Simulation summary

rVV10 gives Sr3As2O4Te2 (space group R-3m) a cell volume per atom of 20.3 Å^3/atom.
DFT-LDA predicts that Zr₂N₂O (space group No. 139) has a cell volume per atom of 17.0 Å^3/atom.